Simulation summary

## SiGe (F-43m) with In replacing 3.7% of the Si atoms (8.7×10²⁰ cm⁻³), long-range-ordered alloy, regularly spaced neutral dopants, constrained to the pristine r2SCAN cell, no SO coupling
TASK on r²SCAN geometries results
remark: not checked against measurements
shift of the valence band maximum on doping, referenced to the host atomic cores: 0.258 eV
retained spectral weight at the valence band maximum (VBM): 81 %
VBM weight on In: 7.9 %
shift of the conduction band minimum on doping, referenced to the host atomic cores: 0.057 eV
spectral weight retained by the conduction band edge: 97 %
In contribution to the conduction band minimum: 1.1 %

## SiGe (F-43m) with C replacing 3.12% of the Ge atoms (7.3×10²⁰ cm⁻³), long-range-ordered alloy, regularly spaced neutral dopants, constrained to the pristine r2SCAN cell, no SO coupling
HSE06 on r²SCAN geometries results
remark: not checked against measurements
shift of the valence band maximum on doping, referenced to the host atomic cores: -0.012 eV
retained spectral weight at the valence band maximum (VBM): 96 %
VBM weight on C: 1.1 %
shift of the conduction band minimum on doping, referenced to the host atomic cores: -0.036 eV
spectral weight retained by the conduction band edge: 90 %
C contribution to the conduction band minimum: 1.6 %

## Al-doped 3C-SiC (F-43m) with 3.7% of the Si sites substituted (1.8×10²¹ cm⁻³), neutral dopants in a periodic supercell, undoped r2SCAN lattice parameters, without SOC
HSE06 on r²SCAN geometries results
remark: not checked against measurements
shift of the valence band maximum on doping, referenced to the host atomic cores: 0.197 eV
retained spectral weight at the valence band maximum (VBM): 87 %
VBM weight on Al: 3.3 %
shift of the conduction band minimum on doping, referenced to the host atomic cores: 0.084 eV
spectral weight retained by the conduction band edge: 100 %
Al contribution to the conduction band minimum: 1.8 %

## heavily gallium-doped 3C-SiC (F-43m) with 1.56% carbon-site substitution (7.6×10²⁰ cm⁻³), neutral dopants in a periodic supercell, undoped r2SCAN lattice parameters, without SOC
TASK on r²SCAN geometries results
remark: not checked against measurements
shift of the valence band maximum on doping, referenced to the host atomic cores: -0.120 eV
retained spectral weight at the valence band maximum (VBM): 83 %
VBM weight on Ga: 1.1 %
VBM spin splitting (minority − majority): 0.014 eV
shift of the conduction band minimum on doping, referenced to the host atomic cores: 0.013 eV
spectral weight retained by the conduction band edge: 98 %

## β-phase Ga2O3 (C2/m) at a doping level of 3.2×10²¹ cm⁻³ (Sb substituting for 8.33% of the Ga atoms), charge-neutral periodic doping, site bonded to 6 oxygen atoms, cell fixed to the undoped r2SCAN lattice, dopant site symmetry m, no spin-orbit interaction
LAK on r²SCAN geometries results
remark: not checked against measurements
shift of the valence band maximum on doping, referenced to the host atomic cores: -0.048 eV
retained spectral weight at the valence band maximum (VBM): 85 %
VBM weight on Sb: 0.4 %

## F-43m SiGe with [Sb_Ge] = 1.5×10²¹ cm⁻³ (6.25% of Ge sites), long-range-ordered alloy, regularly spaced neutral dopants, constrained to the pristine r2SCAN cell, no SO coupling
LAK on r²SCAN geometries results
remark: not checked against measurements
shift of the valence band maximum on doping, referenced to the host atomic cores: -0.086 eV
retained spectral weight at the valence band maximum (VBM): 100 %
VBM weight on Sb: 4.8 %
shift of the conduction band minimum on doping, referenced to the host atomic cores: -0.108 eV
spectral weight retained by the conduction band edge: 97 %
Sb contribution to the conduction band minimum: 8.2 %

## InGaZnO4 in the R3m structure with 25% La occupancy of the In positions (dopant density 3.1×10²¹ cm⁻³), gallium and zinc occupying different crystal layers, neutral dopant superlattice, r2SCAN cell parameters of the undoped host, SOC excluded
TASK on r²SCAN geometries results
remark: not checked against measurements
shift of the valence band maximum on doping, referenced to the host atomic cores: -0.002 eV
retained spectral weight at the valence band maximum (VBM): 97 %
VBM weight on La: 0.3 %
shift of the conduction band minimum on doping, referenced to the host atomic cores: 0.320 eV
spectral weight retained by the conduction band edge: 87 %
La contribution to the conduction band minimum: 0.8 %

## Mg-substituted ZnO (P63mc, Zn-site dopant fraction 2.78%, dopant concentration 1.2×10²¹ cm⁻³), neutral dopants in a periodic supercell, undoped r2SCAN lattice parameters, without SOC
HSE06 on r²SCAN geometries results
remark: not checked against measurements
shift of the valence band maximum on doping, referenced to the host atomic cores: -0.025 eV
retained spectral weight at the valence band maximum (VBM): 98 %
VBM weight on Mg: 0.1 %
shift of the conduction band minimum on doping, referenced to the host atomic cores: 0.037 eV
spectral weight retained by the conduction band edge: 100 %
Mg contribution to the conduction band minimum: 0.6 %

## 4H-SiC (P63mc) with Ge on 2.08% of the C sites (1.0×10²¹ cm⁻³), periodic array of neutral dopants, site beside 4 Si (quasi-cubic), at the undoped r2SCAN lattice, site symmetry 3m, no spin-orbit coupling
HSE06 on r²SCAN geometries results
remark: not checked against measurements; another form is close in energy, and other methods may prefer it
shift of the valence band maximum on doping, referenced to the host atomic cores: 0.351 eV
retained spectral weight at the valence band maximum (VBM): 52 %
VBM weight on Ge: 19 %
shift of the conduction band minimum on doping, referenced to the host atomic cores: 0.010 eV
spectral weight retained by the conduction band edge: 98 %
Ge contribution to the conduction band minimum: 1.3 %

## vanadium-doped 2H-WS2 (P63/mmc) at a doping level of 7.7×10²⁰ atoms/cm³ (4.17% W-site substitution), bulk layered host at its undoped r2SCAN+rVV10 lattice constants, regularly spaced neutral dopants, without spin-orbit effects
HSE06 on r²SCAN+rVV10 geometries results
remark: not checked against measurements
shift of the valence band maximum on doping, referenced to the host atomic cores: 0.136 eV
retained spectral weight at the valence band maximum (VBM): 97 %
VBM weight on V: 7.1 %
shift of the conduction band minimum on doping, referenced to the host atomic cores: 0.044 eV
spectral weight retained by the conduction band edge: 99 %
V contribution to the conduction band minimum: 2.1 %

## SiGe (F-43m) with Sn replacing 3.12% of the Ge atoms (7.3×10²⁰ cm⁻³), long-range-ordered alloy, regularly spaced neutral dopants, constrained to the pristine r2SCAN cell, no SO coupling
HSE06 on r²SCAN geometries results
remark: not checked against measurements
shift of the valence band maximum on doping, referenced to the host atomic cores: 0.024 eV
retained spectral weight at the valence band maximum (VBM): 99 %
VBM weight on Sn: 3.1 %
shift of the conduction band minimum on doping, referenced to the host atomic cores: 0.001 eV
spectral weight retained by the conduction band edge: 99 %
Sn contribution to the conduction band minimum: 1.9 %

## In2O3 (Ia-3) with Si on 3.12% of the In sites (9.5×10²⁰ cm⁻³), periodic array of neutral dopants, site beside 6 O, at the undoped r2SCAN lattice, site symmetry -3, no spin-orbit coupling
DFT-r2SCAN results
remark: not checked against measurements; another form is close in energy, and other methods may prefer it
shift of the valence band maximum on doping, referenced to the host atomic cores: 0.016 eV
retained spectral weight at the valence band maximum (VBM): 87 %
VBM weight on Si: 0.0 %
shift of the conduction band minimum on doping, referenced to the host atomic cores: -0.078 eV
spectral weight retained by the conduction band edge: 98 %
Si contribution to the conduction band minimum: 1.0 %

## ZnO (P63mc) with Zr on 6.25% of the Zn sites (2.6×10²¹ cm⁻³), periodic array of neutral dopants, at the undoped r2SCAN lattice, no spin-orbit coupling
LAK on r²SCAN geometries results
remark: not checked against measurements
shift of the valence band maximum on doping, referenced to the host atomic cores: 0.046 eV
retained spectral weight at the valence band maximum (VBM): 67 %
VBM weight on Zr: 0.1 %
shift of the conduction band minimum on doping, referenced to the host atomic cores: -0.083 eV
spectral weight retained by the conduction band edge: 94 %
Zr contribution to the conduction band minimum: 2.3 %

## Si3Ge (P-4m2) with B on 0.694% of the Si sites (2.5×10²⁰ cm⁻³), ordered alloy, periodic array of neutral dopants, site beside 4 Si, at the undoped r2SCAN lattice, site symmetry -42m, no spin-orbit coupling
LAK on r²SCAN geometries results
remark: not checked against measurements; another form is close in energy, and other methods may prefer it
shift of the valence band maximum on doping, referenced to the host atomic cores: 0.036 eV
retained spectral weight at the valence band maximum (VBM): 98 %
VBM weight on B: 0.9 %
shift of the conduction band minimum on doping, referenced to the host atomic cores: 0.012 eV
spectral weight retained by the conduction band edge: 100 %
B contribution to the conduction band minimum: 0.0 %

## SiGe (F-43m) with Ga replacing 0.926% of the Si atoms (2.2×10²⁰ cm⁻³), long-range-ordered alloy, regularly spaced neutral dopants, constrained to the pristine r2SCAN cell, no SO coupling
LAK on r²SCAN geometries results
remark: not checked against measurements
shift of the valence band maximum on doping, referenced to the host atomic cores: 0.049 eV
retained spectral weight at the valence band maximum (VBM): 96 %
VBM weight on Ga: 1.7 %
shift of the conduction band minimum on doping, referenced to the host atomic cores: 0.018 eV
spectral weight retained by the conduction band edge: 99 %
Ga contribution to the conduction band minimum: 0.3 %

## Nb-substituted 2H-MoSe2 (P63/mmc, 3.12% of Mo replaced, N_Nb = 5.0×10²⁰ cm⁻³), bulk layered host at its undoped r2SCAN+rVV10 lattice constants, regularly spaced neutral dopants, without spin-orbit effects
LAK on r²SCAN+rVV10 geometries results
remark: not checked against measurements
shift of the valence band maximum on doping, referenced to the host atomic cores: 0.057 eV
retained spectral weight at the valence band maximum (VBM): 97 %
VBM weight on Nb: 2.8 %
shift of the conduction band minimum on doping, referenced to the host atomic cores: 0.026 eV
spectral weight retained by the conduction band edge: 98 %
Nb contribution to the conduction band minimum: 0.6 %

## InAs (F-43m) with Ge replacing 3.12% of the As atoms (5.6×10²⁰ cm⁻³), neutral dopant repeated periodically, cell clamped at the dopant-free r2SCAN+rVV10 lattice, SO coupling ignored
TASK on r²SCAN geometries results
remark: not checked against measurements
shift of the valence band maximum on doping, referenced to the host atomic cores: 0.121 eV
retained spectral weight at the valence band maximum (VBM): 93 %
VBM weight on Ge: 6.8 %
shift of the conduction band minimum on doping, referenced to the host atomic cores: 0.080 eV
spectral weight retained by the conduction band edge: 99 %
Ge contribution to the conduction band minimum: 1.6 %

## SiGe (F-43m) with Al replacing 0.926% of the Ge atoms (2.2×10²⁰ cm⁻³), long-range-ordered alloy, regularly spaced neutral dopants, constrained to the pristine r2SCAN cell, no SO coupling
TASK on r²SCAN geometries results
remark: not checked against measurements
shift of the valence band maximum on doping, referenced to the host atomic cores: 0.041 eV
retained spectral weight at the valence band maximum (VBM): 98 %
VBM weight on Al: 0.8 %
shift of the conduction band minimum on doping, referenced to the host atomic cores: 0.015 eV
spectral weight retained by the conduction band edge: 99 %
Al contribution to the conduction band minimum: 0.2 %